atomic hydrogen on the (111) surface of iridium precovered with 1.9 ethylcyclopentadienyl groups per square nanometer, 1.61 nm² cell by rev-vdW-DF2 → minimum adsorbate–surface H–Ir distance 1.60 Å